Simulation summary

ZnTe, Be migration by the interstitial mechanism, zinc-blende, charge +2; RPA+ on r2SCAN's orbitals (remark: this method missed its lab check); migration barrier (in all three dimensions): 0.87 eV